formula; symmetry; system; method; electron injection barrier from GaAs at the most stable face (HSE06) [eV]; hybrid-functional (HSE06) hole barrier ΔEv from GaAs for the most stable surface [eV]; lower of the HSE06 electron and hole injection barriers from GaAs [eV]
F6InY (111) surface; Amm2; against: GaAs; band alignment (HSE06, as a correction to r2SCAN+rVV10); -0.86; 5.85; -0.86